compound	space group	theory	elastic constant C13 [GPa]	elastic constant C33 [GPa]	elastic constant C44 [GPa]	Poisson's ratio νH in the Hill approximation	speed of sound (longitudinal, polycrystalline) [km/s]	polycrystalline transverse sound velocity [km/s]
MgGe2	R-3m	DFT-r2SCAN	37.00	98.25	24.41	0.272	4.779	2.675
KTlBr2	R-3m	DFT (LDA)	21.71	29.55	18.55	0.336	2.640	1.312